DFT results

[ωB97M-V/C-PCM//B3LYP-D4] cleavage by aqueous HF of the Ti–N bond in a Ti(OH)3-NHTi(OH)3 cluster modeling the oxidized surface of titanium nitride, 3 added explicit waters, c(etchant) = 1 mol/L, via initial addition of the new group to the metal (remark: this method missed its lab check; the metal has fewer neighbors than in many solids, so may react far more easily than its film; the metal may hold too few waters; ωB97M-V's barriers on metals are below measured ones; forms with a further bridge, which can be much lower, were left out): Gibbs free energy barrier at 25 °C (largest rise from the reactants or any preceding minimum) = 13.2 kJ/mol, log10 of the pseudo-first-order Eyring rate constant per bond in s⁻¹ at 25 °C and 1 mol/L etchant = 10.5
[LAK on r²SCAN geometries] a-InGaZnO4 obtained at a quenching rate of 3 K ps⁻¹, In atom (bonded to 5 O at 2.09 to 2.19 Å), non-defective cell, melt-quench realization 8 (remark: such values missed their lab check, which had only other elements; a learned potential made the glass; the sign means little, as η is near 1): indium-115 quadrupolar coupling C_Q = 157 MHz
[HSE06] AlN, silicon substitutional on aluminum (Si_Al) (remark: this method missed its lab check): upper limit of the stable charge-state range = 1 e, q_min (lowest stable charge state) = 0.00 e
[scalar-relativistic PBE0] an isolated pair of neutral Fe and Ge atoms, lowest electronic state found, spin-unrestricted (remark: unlike r2SCAN's): net unpaired electron count at an internuclear distance of 1.2 Å = 0.00
[PW6B95-D3(BJ)//ωB97X-D3(BJ)] the gas-phase protolysis SiH2Cl2 + (CH3)2NNH2 → SiH2ClNHN(CH3)2 + HCl (remark: the same calculation in ωB97M-V missed its lab check on activation energies): ΔH‡ (298 K, singlet path, vs. separated reactants) = 34.4 kJ/mol
[HSE06] monoclinic HfO2, rhenium substitutional on hafnium (Re_Hf), net spin moment: 0 μB for charge -3, 1 μB for charge -4, metastable defect configuration for charge -3 (remark: one charge is never the lowest (negative U); a lower electronic state was found): mass-weighted structural difference ΔQ = (Σ mi ΔR_i²)^½ between charge states -3 and -4 = 2.52 amu^½ Å, maximum atomic displacement between charge states -3 and -4 = 0.17 Å
[r²SCAN on r²SCAN+rVV10 geometries] bare Ru(0001), adsorbed product of the step N2H4 → NHNH2* + H* (N2H4 dissociates at a bond to H), coverage 0.99 per nm² (remark: the product may have lower forms): work function with the adsorbate present = 4.05 eV
[RPBE ΔSCF on r²SCAN+rVV10 geometries] adsorbate-free Cu(111), surface Cu atom (bonded to 9 Cu, and to N of the adsorbate; 0.1 Å above the adsorbate-free surface's top heavy atom; one of 2 alike) beside intact adsorbed N2H4, coverage 1.14 × 10¹⁴ cm⁻²: EB(Cu 2p3/2) (EF = 0, calibrated to one experimental line) = 932.54 eV, Cu 2p3/2 binding energy shift relative to the substrate peak = -0.27 eV
[RPBE//rev-vdW-DF2] the reaction NHN* → N2* + H* on Mo(321): transition-state energy relative to the adsorbed reactant = 0.68 eV
[r²SCAN ΔSCF on r²SCAN+rVV10 geometries] CH3-capped (101) facet of SiO2 in the α-cristobalite phase with 4.9 Si–CH3 bonds per nm², surface Si atom (bonded to 3 O, and to O of the adsorbate; 2.1 Å below the adsorbate-free surface's top heavy atom) beside reacted acetylacetone (enol) (turned into C6H11O2 (with CH3 from the slab, on Si)), coverage 0.61 × 10¹⁴ cm⁻² (remark: its lab check passed, but had no case like this; other products may be lower): Si 2p3/2 XPS binding energy referred to the vacuum level of the surface before adsorption and calibrated to a single measured peak = 107.56 eV, Si 2p3/2 binding energy shift relative to the substrate peak = 0.10 eV, initial-state Si 2p3/2 chemical shift referenced to the substrate signal = 0.14 eV, core-hole screening contribution to the Si 2p3/2 BE shift relative to the substrate signal = -0.04 eV
[ωB97M(2)//PBE0-D3(BJ)] gas-phase reaction MgCp2(OH2) → MgCp2 + H2O (remark: not checked against measurements): bond dissociation enthalpy at 298 K = 21.8 kJ/mol
[LAK on r²SCAN geometries] a-In-Ga-O (cation ratio In:Ga = 1:2), O atom (neighbours Ga at 1.84 Å (which has 4 O), Ga at 1.85 Å (4 O), In at 2.20 Å (4 O); 3.03 Å from the defect) at an O vacancy (charge +1; the missing O was bonded to 1 In and 2 Ga; nearest metals Ga at 1.7 Å, In at 2.1 Å, Ga at 2.5 Å, In at 3.1 Å and Ga at 3.6 Å) (remark: not checked against measurements; a learned potential made the glass; this form is never the stable one in HSE06): A_iso(¹⁷O) = -81.0 MHz, principal ¹⁷O hyperfine coupling constant of smallest magnitude = -68.0 MHz, oxygen-17 principal hyperfine parameter A of intermediate magnitude = -68.0 MHz, principal ¹⁷O HFCC (largest in magnitude) = -106 MHz
[HSE06] Si dangling bond (backed by two Ge and one O) with added OH near the interface of HfO2/SiO2 on Si0.75Ge0.25(001) strained to Si, 0.4 Å into Si0.75Ge0.25 from interface 4, bottom Si0.75Ge0.25 (001) face / SiO2 (remark: one site in one model): net spin magnetic moment in charge state 0 = 0.00 Bohr magnetons
[HSE06 on r²SCAN+rVV10 geometries] tetragonal (P42/nmc) ZrO2 with Ga on 12.5% of the cation sites and compensating vacancies on 3.12% of the O sites, clamped to the polar phase's (001) plane at -2% biaxial strain, in its own lowest orientation, one quasi-random Zr28Ga4O62 cell (remark: not checked against measurements; the tetragonal cell is distorted, and is tetragonal only on average): theoretical energy gap (counting any defect levels) = 5.3 eV
[r2SCAN] 3C-SiC (space group F-43m), interstitial C, in its lowest form at each charge (remark: the spin is unsure; not checked against measurements): V_rel (q = 0) = 13.2 Å^3, (dE_f/dε_∥)_min over orientations, (001) biaxial strain, tension positive, q = 0 = -332 meV/%, biaxial strain coefficient of the defect formation energy ((001) plane, tensile positive), highest value over all orientations, charge state 0 = -96 meV/%, strain derivative of the defect formation energy for uniaxial stress along [110] (tensile strain positive), charge state 0, minimum over defect orientations = -176 meV/%, strain sensitivity of the defect formation energy under [110] uniaxial tensile stress, signed maximum over orientations (q = 0) = -51 meV/%
[r²SCAN ΔSCF on r²SCAN+rVV10 geometries] hydroxylated (001) face of anatase-phase TiO2 bearing 4.7 terminal OH groups per square nanometer, surface O atom (bonded to Ti, and to Hf of the adsorbate; accepting an H bond from O; 0.1 Å above the adsorbate-free surface's top heavy atom) beside reacted Hf(NMe2)4 (turned into C8H25HfN4 (with H from the slab, on O and Ti)), coverage 0.78 × 10¹⁴ cm⁻² (remark: its lab check passed, but had no case like this; the real surface's full reconstruction is left out; other products may be lower): O 1s XPS binding energy referred to the vacuum level of the surface before adsorption and calibrated to a single measured peak = 535.46 eV, O 1s binding energy shift relative to the substrate peak = -0.19 eV, initial-state O 1s chemical shift referenced to the substrate signal = -0.44 eV, core-hole screening contribution to the O 1s BE shift relative to the substrate signal = 0.25 eV
[r2SCAN] W (space group Im-3m), in shear on (110) along [1-11], other stresses relaxed: shear stress based on instantaneous area at a shear strain γ of 1.4% = 2.43 GPa, shear stress based on instantaneous area at a shear strain γ of 3.5% = 5.88 GPa, shear stress based on instantaneous area at a shear strain γ of 7% = 11.1 GPa, shear stress based on instantaneous area at a shear strain γ of 10.5% = 15.4 GPa, shear stress based on instantaneous area at a shear strain γ of 14% = 18.2 GPa, shear stress based on instantaneous area at a shear strain γ of 17.5% = 19.0 GPa
[rev-vdW-DF2] MoO(HCl)(NH)* → MoO(NH)* + HCl* on the Mo/N-terminated β-Mo2N(001) surface (remark: this method puts whole depositions too far uphill): surface reaction energy ΔE, each adsorbate in its own cell = -0.11 eV
[r²SCAN+rVV10] H-terminated Si(001)-(2×1), band of the symmetric B-H stretch of BH2 bonded to Ge and Si (one mode per cell) at the reacting site after the step BH3(g) + H* → BH2* + H2(g) (at a surface Ge atom next to Si), 2.4 nm² surface cell (remark: the product may have lower forms): harmonic frequency = 2542 cm^-1, anharmonicity-corrected wavenumber (Morse model) = 2439 cm^-1, harmonic wavenumber ν̃ of the deuterated analogue (D instead of H) = 1838 cm^-1
[HSE06] Mg-doped, O-deficient tetragonal HfO2 (P42/nmc) with Mg on 3.12% of cation sites and compensating vacancies on 1.56% of O sites, zero stress, one Hf31MgO63 special quasirandom structure (SQS) (remark: not checked against measurements; the tetragonal cell is distorted, and is tetragonal only on average; the cell is held, and may deform if free): average ion-clamped dielectric constant ε∞ = 4.38
[r2SCAN] Li-V co-doped wurtzite AlN with 8.33% Li and 8.33% V on the cation sites, zero stress, one Al40Li4V4N48 special quasirandom structure (SQS) (remark: not checked against measurements; only r2SCAN+rVV10 found the lowest electronic state): a-axis lattice parameter = 3.139 Å, lattice parameter c = 4.950 Å
[r²SCAN+rVV10] slab model of the orthorhombic Pca21 Hf0.5Zr0.5O2 (010) surface (free-standing, 6 cation layers), c is the polar axis, cation planes alternate between Hf and Zr, in-plane strain -3% (biaxial), nothing adsorbed (remark: not checked against measurements): mean cation–anion bond length in cation layer 1 (numbered from the surface, average of the two faces) = 2.054 Å, mean cation–anion bond length in cation layer 2 (numbered from the surface, average of the two faces) = 2.089 Å, mean cation–anion bond length in cation layer 3 (numbered from the surface, average of the two faces) = 2.124 Å
[a collision-limit estimate on ωB97M(2)//PBE0-D3(BJ)] the gas-phase reaction ReBr → Re + Br (remark: not checked against measurements; a ground state's spin is unsure): log10 of the upper limit to the high-pressure-limit rate constant (s⁻¹) at 200 °C = -13.0, log10 of the upper limit to the high-pressure-limit rate constant (s⁻¹) at 300 °C = -8.2, log10 of the upper limit to the high-pressure-limit rate constant (s⁻¹) at 400 °C = -4.9
[RPBE on r²SCAN+rVV10 geometries] one Ta atom on free-standing monolayer 1T-PtSe2 with one Pt vacancy (remark: not checked against measurements; may not be converged; the atom pulls one of the sheet's from its place; from below, a trap on the path costs more to leave): energy barrier for penetration through the sheet from above, measured from the landing site = 3.53 eV, activation energy for passing through the sheet from below, starting from the landing site = 1.08 eV
[optB88-vdW//rev-vdW-DF2] cyclo[CH(Si)CHCHCHCH]/IrSi(011), Si-terminated (axes b < a < c) (remark: the same calculation in rev-vdW-DF2 missed its lab check): formation energy (gas-phase references: SiH4, CH4, H2) = 4.23 eV
[LDA on r²SCAN+rVV10 geometries] free-standing (001) slab of monoclinic (P21/c) ZrO2 with 6 cation layers, 27 Å² surface cell, 4 H2O added to each of the top and bottom faces (remark: not checked against measurements): ΔE vs. bulk m-phase (P21/c) and free H2O at 0 K = -479.2 meV per cation
[r2SCAN] monoclinic Hf0.5Zr0.5O2 (P21/c), εxx = εyy = -2% referred to the polar phase's (011) plane, this phase's own lowest-energy orientation, one SQS realization, Hf16Zr16O64 (remark: not checked against measurements): mean static relative permittivity at constant strain = 21.2, static permittivity normal to the film (at fixed strain, with its long axis at about 45° to the film's normal, its twofold axis in the film's plane and the normal within its acute angle) = 18.6, average ion-clamped dielectric constant ε∞ = 4.69, minimum principal static dielectric constant (clamped, constant strain) = 16.3, intermediate principal static κ at fixed strain = 21.7, ε_max^S (static, largest principal value) = 25.6
[r²SCAN+rVV10] w-Ga0.75Sc0.25N:In with In at 12.5% of cation sites, 0 GPa, Ga30Sc12In6N48 quasirandom supercell, single configuration, one polar domain: e33^clamped-ion = -0.87 C m⁻², e33, ionic part = 2.40 C m⁻², elastic stiffness coefficient C33, clamped-ion contribution = 365 GPa
[r2SCAN] a-In-Ga-O (cation ratio In:Ga = 2:1), In atom (with a share of the trapped electrons; neighbours O at 2.17, 2.19, 2.22 and 2.29 Å; nearest metal In at 2.97 Å; 3.59 Å from the defect) at interstitial H (charge -1; as a hydroxyl; nearest metals In at 2.4 Å, In at 2.6 Å, In at 2.7 Å, In at 2.8 Å and Ga at 3.1 Å) (remark: a learned potential made the glass; metals trap two of the electrons, and in HSE06 such forms are almost never as stable as charge +1): s-electron gain inside the atomic sphere vs. the same atom with no defect = 0.13
[r²SCAN on r²SCAN+rVV10 geometries] (0001)-oriented α-Al2O3 with its surface hydroxylated to 15.3 bridging OH per nm², surface O atom (bonded to 2 Al, and to Si of the adsorbate; accepting an H bond from O; 0.2 Å above the adsorbate-free surface's top heavy atom) beside the adsorbed product of the step O-H* + SiPh(OMe)3 → O-SiPh(OMe)2* + MeOH, coverage 0.73 × 10¹⁴ cm⁻² (remark: the product may have lower forms): Bader effective charge of oxygen in the ground state = -1.63 e, Bader charge of O with the core hole (hole charge included) = -0.93 e
[r²SCAN-D4//ωB97X-D3(BJ)] reaction AlBr3(C2H4)(g) + e⁻ → AlBr2(C2H4)⁺(g) + Br⁻(g) + e⁻ (remark: not checked against measurements): reaction threshold energy from thermochemistry at 0 K = 7.43 eV
[PBEsol] Ta54Al36C10 as a non-crystalline solid, quenched from the melt (remark: a learned potential made the glass): typical distance from each C atom to its closest C neighbor = 3.20 Å, typical C→Al NN distance = 2.46 Å, typical C→Ta NN distance = 2.12 Å, typical distance from each Al atom to its closest Al neighbor = 2.60 Å, typical Al→Ta NN distance = 2.70 Å, typical distance from each Ta atom to its closest Ta neighbor = 2.77 Å